Simulation summary

## AlNb/amorphous ZrO2 interface
r2SCAN with HSE06 band edges results
remark: a learned potential made the glass; doubtful
p-type barrier height: 4.18 eV

## AlBe/amorphous SiO2 interface
r2SCAN with HSE06 band edges results
remark: a learned potential made the glass; doubtful
p-type barrier height: 5.38 eV

## FeNb on amorphous HfO2
r2SCAN with HSE06 band edges results
remark: a learned potential made the glass; doubtful
p-type barrier height: 4.15 eV

## amorphous Ca0.6Ta0.4O1.6 gate dielectric on GaN
r2SCAN with hybrid band edges results
remark: a learned potential made the glass
valence-band offset ΔE_v (barrier for holes): 1.49 eV

## Pt3Hf on amorphous Al2O3
r2SCAN with HSE06 band edges results
remark: a learned potential made the glass; doubtful
p-type barrier height: 3.48 eV

## amorphous AlPO4 on 4H-SiC
r2SCAN with hybrid band edges results
remark: a learned potential made the glass
valence-band offset ΔE_v (barrier for holes): 2.50 eV

## amorphous SrO gate dielectric on GaN
r2SCAN with hybrid band edges results
remark: a learned potential made the glass
valence-band offset ΔE_v (barrier for holes): 0.114 eV

## amorphous Al0.5In0.5O0.91N0.39 gate dielectric on GaN
r2SCAN with hybrid band edges results
remark: a learned potential made the glass
valence-band offset ΔE_v (barrier for holes): 0.0930 eV

## AgCa/amorphous ZrO2 interface
r2SCAN with HSE06 band edges results
remark: a learned potential made the glass; doubtful
p-type barrier height: 4.34 eV

## film of tetragonal Nb3Si2(110) on tetragonal Pb2ZrTiO6(100) [perovskite (110)]
r2SCAN+rVV10 with HSE06 band edges results
remark: this method failed a lab check: a barrier's change between two metals on one substrate
p-type barrier height: 2.89 eV

## amorphous Tb2O3 gate dielectric on GaN
r2SCAN with hybrid band edges results
remark: a learned potential made the glass; 4f levels left out
valence-band offset ΔE_v (barrier for holes): 1.09 eV

## amorphous Ti0.9La0.1O1.95 on GaN
r2SCAN with hybrid band edges results
remark: a learned potential made the glass
valence-band offset ΔE_v (barrier for holes): 0.884 eV

## Mo3In on amorphous SiO2
r2SCAN with HSE06 band edges results
remark: a learned potential made the glass; doubtful
p-type barrier height: 5.02 eV

## Os3Sn on amorphous ZrO2
r2SCAN with HSE06 band edges results
remark: a learned potential made the glass; doubtful
p-type barrier height: 3.51 eV

## AuTc/amorphous ZrO2 interface
r2SCAN with HSE06 band edges results
remark: a learned potential made the glass; doubtful
p-type barrier height: 3.46 eV

## CaIr/amorphous Al2O3 interface
r2SCAN with HSE06 band edges results
remark: a learned potential made the glass; doubtful
p-type barrier height: 5.03 eV